Q: What does RPA on RPBE's orbitals, for r²SCAN's lowest face give for Al4 C7 Si4 (R-3m)?
A: The surface energy by the RPA is 1.07 J/m².

Q: What does HSE give for Br2 Cl4 Cs2 Er1 In1 (P4/mnc) (remark: 4f levels left out)?
A: The calculated band gap is 4.16 eV.

Task: estimate the r²SCAN result for ScNbN2 (P63/mmc) (no spin).
Answer: bulk modulus 279 GPa

Q: What does r²SCAN+rVV10 give for Hf1 La1 O5 Sb1 (P-4)?
A: The formation energy is -3.09 eV per atom.

Q: What does r²SCAN give for PdSnGe (P4/nmm)?
A: The volume is 19.2 Å³ per atom.

Q: What does r²SCAN+U+rVV10 give for Mn1 O5 Pb1 Zr1 (P4/nmm)?
A: The formation energy is -2.27 eV per atom.

Q: What does r²SCAN give for Cu3HfO5 (P21)?
A: The volume is 10.7 Å³ per atom.

Q: What does HSE give for Fe4 Mg1 O8 Sr1 (P-31m)?
A: The calculated least direct gap is 4.79 eV and the density is 4.45 g/cm³.

Task: estimate the r²SCAN+rVV10 result for the (001) surface of NaCuTe (P4/nmm).
Answer: ionization potential 2.91 eV

Task: estimate the r²SCAN+rVV10 result for O5 Sn1 Ti2 (P-1).
Answer: calculated least direct gap 1.11 eV

Task: estimate the r²SCAN result for ScW7 (Im-3m).
Answer: net magnetic moment 0.00 μB per atom

Q: What does r²SCAN give for the (10-10) surface of V9GaSn2 (P-3c1)?
A: The surface energy is 1.79 J/m².

Task: estimate the r²SCAN result for the (111) surface of H3 Pr1 (Pnnm).
Answer: surface energy 0.74 J/m²

Task: estimate the G₀W₀@HSE06 with spin-orbit coupling result for AuAs3 (I-42d) (start: HSE06).
Answer: margin of the class by G0W0 0.36 eV, inversion energy by G0W0 (negative if inverted) -1.74 eV and lasting inversion energy by G0W0 -0.36 eV

Q: What does r²SCAN give for the (011) surface of As4 Ga7 Ge1 Ni12 (Pm) (nonmagnetic calculation)?
A: The surface energy is 1.49 J/m².

Task: estimate the r²SCAN result for Lu2 Os1 Re1 Ru8 Sn5 Ta3 (P1).
Answer: formation energy -0.43 eV per atom

Task: estimate the r²SCAN result for Nb3N4 (P-3).
Answer: volume 11.4 Å³ per atom

Task: estimate the r²SCAN+U result for Co1 Mn1 O5 Y1 (P-1).
Answer: volume 11.6 Å³ per atom

Q: What does r²SCAN+U give for Ga1 Ir1 O5 Ti1 (Cc)?
A: The density is 7.69 g/cm³.

Task: estimate the r²SCAN result for ZnMo6N6 (Fm-3m).
Answer: bulk modulus 314 GPa

Q: What does r²SCAN+D4 give for the (010) surface of TeO2 (P21/m)?
A: The surface energy is 0.30 J/m².

Task: estimate the r²SCAN+rVV10 result for the (110) surface of Bi2 Cd1 In1 Na1 (P2/m).
Answer: surface energy 0.42 J/m²

Q: What does r²SCAN give for F1 Na1 O5 Ta3 (Immm)?
A: The net magnetic moment is 0.00 μB per atom.

Q: What does HSE give for alpha-MnTe?
A: The calculated least direct gap is 2.14 eV and the calculated band gap with spin-orbit coupling is 1.07 eV.
In experiments on MnTe (P63/mmc), the smallest direct gap is 1.3 eV (NiAs type, approximate) and the optical gap is 1.3 eV (NiAs type, approximate value).